compound, space group, system, theory, remark, result
CoIr2W, "Ama2, orthorhombic", -, v2-sregTM, -, computed energy band gap 0.00 eV
Zr3Nb2N5, C2/m, "(100) surface, 13.8 Å film", DFT-HSE06, -, vacuum work function 4.67 eV
YNiO3, Pnma, "(100) surface, 8.2 Å film", DFT-HSE06, doubtful: it includes the strain energy of another functional's geometry, γ_surf 1.14 J m-2
Bi4Se5Te, "Cm, monoclinic", -, r2SCAN+D3(BJ), -, average distance between Te and its 3 nearest neighbours 3.017 Å; average distance between Se and its 3 nearest neighbours 2.948 Å
Hf2SeTe, "Pc, monoclinic", -, N12-SX, -, computed energy band gap 0.00 eV
AsAu2Ba2Sn, "P-6m2, hexagonal", -, DFT-PBEsol, -, bulk modulus B_0 53 GPa
TiIrPt, P63/mmc, "(11-20) surface, 8.7 Å film", optB88-vdW, doubtful: it includes the strain energy of another functional's geometry, γ_surf 2.12 J m-2
Hf3Zr2Ge3, P63/mcm, "Ga substituting for Ge, 1 in 12", rev-vdW-DF2, doubtful: it includes the strain energy of another functional's geometry, energy of substitution 0.50 eV
AlGaP2, "P2_1/m, monoclinic", "point defect Ga_Al (q = 0), 32 atoms/cell", DFT-r2SCAN, -, mean radial displacement of the defect's first coordination shell (positive outward) -0.008 Å; largest host-atom relaxation distance 0.017 Å
Fe4Ge4Hf2Zr, "C2/m, monoclinic", "point defect Hf_Ge (q = 0) (6-fold site), 33-site supercell, all Δμ = 0 relative to the elemental phases", DFT-PBEsol, -, E_form 2.03 eV
MoTe8W3, "Pm, monoclinic", -, rVV10, -, "electronic density of states near the Fermi level (within about 0.4 eV) 0.305 states/eV per atom; energy of mixing ΔE_mix (reference states: MoTe2 and WTe2, both in space group P21/m) 0.022 meV/atom"
Sc3Se(001), "Cmcm, orthorhombic", 16.9 Å thin film, DFT-r2SCAN, -, γ_surf 1.50 J m-2
CaCs2Se4Zn2, "C2/m, monoclinic", -, DFT-HSE06, -, bulk modulus B_0 26 GPa
GaRhZn2, "P6_3/mmc, hexagonal", -, DFT (LDA), -, electronic density of states near the Fermi level (within about 0.2 eV) 0.457 states/eV per atom
KRhTe2, "R-3m, rhombohedral", "point defect Pb_Rh, substitution level 1/7", DFT-r2SCAN, -, unit-cell edge length a 4.154 Å; c-axis lattice parameter 23.60 Å; mean dopant-site bond length (CN = 6) 3.094 Å; volumetric strain based on volume per atom 4.319 %
B2CU, "Pmma, orthorhombic", "point defect C_B (q = 0), 32-site supercell, all Δμ = 0 relative to the elemental phases", PET-OMat-S (machine-learned potential), -, E_form 1.15 eV
Al2OSc6, "Fm-3m, cubic", -, OFR2, -, electronic density of states near the Fermi level (within about 0.4 eV) 0.971 states/eV per atom
Ag2Ba2CoO2Se2(100), "I4/mmm, tetragonal", 8.1 Å thin film, DFT-HSE06, doubtful: it includes the strain energy of another functional's geometry, γ_surf 0.75 J m-2
Co2Pt2NiAl, P4mm, "(110) surface, 7.6 Å film", DFT (LDA), -, net spin moment 0.62 μB/atom
Sr7Au3, P63mc, "neutral Sr vacancy (site 2 of 3), 40-atom cell, Sr-rich", DFT-r2SCAN, -, E_form 1.62 eV
LiCrBr4, -, "neutral Cr-on-Li antisite in a sheet, 36-atom cell", r2SCAN+rVV10, -, total magnetic moment per cell 23 μ_B; maximum atom-resolved spin moment 3.685 μ_B
Al5AsSb4, Imm2, -, DFT-HSE06, -, computed E_g (direct) 1.575 eV
K5LiSb2, R-3m, "(10-10) surface, 8.6 Å film", DFT-HSE06, doubtful: it includes the strain energy of another functional's geometry, γ_surf 0.34 J m-2
molybdenum ditelluride, -, "point defect Ta_Mo in a sheet, substitution level 1/12", MGGAC, -, vacuum work function 5.43 eV